Calculated properties

Be substituting for Fe in FeSi2 (P4/mmm) (1 in 8) was studied in hybrid DFT (HSE06), where its substitution energy E_sub equals 1.7 eV.
the NiTeO4 (110) surface (#74) (8.5 Å film) was studied in DFT (PBEsol) (remark: not the ground state; doubtful: the cell isn't fully relaxed), where its γ_surf equals 0.3 J/m2.
the V2FePt3 (010) surface (#65) (11.3 Å film) was studied in DFT (r2SCAN) (remark: not the ground state; doubtful: the run may have ended in a false, metastable or unconverged electronic or spin state), where its WF equals 4.5 eV.
Within SevenNet-0 (machine-learned potential), the CoPtCu (110) surface (#99) (3.8 Å film) is found to have a γ_surf of 1.8 J/m2.
Within DFT (PBEsol), the (100) surface of Cs2TcBr4I2 (I4/mmm) (11.7 Å film) is found to have a WF of 5.4 eV.
ordered Cd0.5Hg0.25Zn0.25Se (#38) was studied in DFT (r2SCAN), where its cell parameter a equals 4.253 Å, its b lattice parameter equals 8.534 Å and its c-axis length equals 12.07 Å.
Within hybrid DFT (HSE06), the MgAgCu2 (100) surface (#119) (5.8 Å film) (remark: doubtful: it includes the strain energy of another functional's geometry) is found to have a γ_surf of 1.1 J/m2.
Within DFT (PBEsol), a neutral Ta vacancy defect (VTa) (site 1 of 2) in Ta2Mo3CrC6 (#156) (48-atom cell, from the pure elements) is found to have a defect formation enthalpy ΔHf of 4.8 eV.
Within DFT (PBEsol), the Sc2CuSe (110) surface (#63) (10.8 Å film) is found to have a density of states N(E) averaged over approximately EF ± 0.2 eV of 0.838 states/eV per atom.
A neutral H interstitial in CrPt6Au (P4/mmm) (32-atom cell) was studied in DFT (r2SCAN), where its density of states N(E) averaged over approximately EF ± 0.4 eV equals 1.003 states/eV per atom, its degree of spin polarisation around EF equals 26.74 %, its total magnetic moment per cell equals 11.18 μ_B and its maximum local spin moment equals 2.927 μ_B.
Within BEEF-vdW, TaMoSe4 (#8) is found to have a density of states N(E) averaged over approximately EF ± 0.4 eV of 0.319 states/eV per atom.
Within MS-PBEl, a neutral S vacancy defect (VS) (next to 2 Ta and 1 W) in a sheet of TaWS2Se2 (36-atom cell, from the pure elements) (remark: doubtful: it includes the strain energy of another functional's geometry) is found to have a defect formation enthalpy ΔHf of 2.8 eV.
Within hybrid DFT (HSE06), Al substituting for In in Y2Sc3InN6 (P4mm) (1 in 4) is found to have a calculated largest spacing between adjacent energy levels near the Fermi level of 1.233 eV and a calculated HOMO-LUMO gap of 1.233 eV.
A (110)-oriented surface of scandium niobate (ScNbO4) (#12) (3.7 Å film) was studied in MS-B86bl (remark: doubtful: it includes the strain energy of another functional's geometry), where its γ_surf equals 0.5 J/m2.
Within DFT (LDA), the Ca2CdAsBi (110) surface (#36) (8.6 Å film) is found to have a γ_surf of 0.9 J/m2.
Within DFT (r2SCAN), Ge substituting for Si (4-fold site) in La2Pt4AlSi3 (C222) (1 in 9) is found to have a density of states N(E) averaged over approximately EF ± 0.4 eV of 0.488 states/eV per atom.
A sheet of Cr2PdTe6 (P-31m) (1 layer) was studied in DFT (r2SCAN), where its density of states N(E) averaged over approximately EF ± 0.2 eV equals 0.290 states/eV per atom, its degree of spin polarisation around EF equals 28.74 % and its maximum local spin moment equals 3.063 μ_B.
A neutral Mn vacancy defect (VMn) in dimanganese nitride (Mn2N) (#162) (27-atom cell, Mn-rich) was studied in PET-OMat-S (machine-learned potential), where its defect formation enthalpy ΔHf equals 1.0 eV.
Within DFT (LDA), the (001) surface of BiAlO3 (Pcca) (4.9 Å film) is found to have an ionisation energy of 5.1 eV.
Within DFT (PBEsol), Ga2BP2Sb (#22) is found to have a density of states N(E) averaged over approximately EF ± 0.4 eV of 0.207 states/eV per atom.
ordered Cd0.5Zn0.5Se0.75Te0.25 (#160) was studied in DFT (PBEsol), where its calculated band-gap energy equals 0.4 eV.
The (101) surface of La3Ta2N6 (I4/mmm) (4.0 Å film) was studied in PET-MAD-S 1.6 (machine-learned potential), where its γ_surf equals 1.2 J/m2.
the TaPt2 (001) surface (#139) (16.8 Å film) was studied in HSEsol, where its WF equals 5.6 eV.
Within DFT (LDA), substitutional Pb on the Y site (PbY) in B1 yttrium mononitride (1 in 16) is found to have a calculated HOMO-LUMO gap of 0.000 eV.
A neutral In vacancy in La2ZnIn (P4/mmm) (32-atom cell) was studied in hybrid DFT (HSE06), where its density of states N(E) averaged over approximately EF ± 0.4 eV equals 0.705 states/eV per atom.
Within DFT (PBEsol), the Ti3MnPd4 (110) surface (#123) (6.5 Å film) is found to have a calculated band-gap energy of 0.0 eV.
the Ir7Rh2 (11-20) surface (#162) (4.7 Å film) was studied in DFT (r2SCAN), where its γ_surf equals 3.0 J/m2.
A neutral Ca vacancy defect (VCa) in Ca2Ir4ZnGe3 (#115) (30-atom cell) was studied in hybrid DFT (HSE06), where its density of states N(E) averaged over approximately EF ± 0.4 eV equals 0.267 states/eV per atom.
The (101) surface of ZrPd5In4 (P4/mmm) (9.8 Å film) was studied in DFT (r2SCAN), where its γ_surf equals 1.3 J/m2.
Within r2SCAN+SOC, the W2IrRh (110) surface (#123) (5.8 Å film) (remark: doubtful: it includes the strain energy of another functional's geometry) is found to have a γ_surf of 3.5 J/m2.
Within DFT (LDA), the Rh5Cu (110) surface (#123) (7.6 Å film) is found to have a WF of 5.4 eV.
Within TM, ilmenite nickel(II) titanate (#148) (remark: not the ground state) is found to have a calculated largest spacing between adjacent energy levels near the Fermi level of 1.560 eV and a calculated HOMO-LUMO gap of 1.560 eV.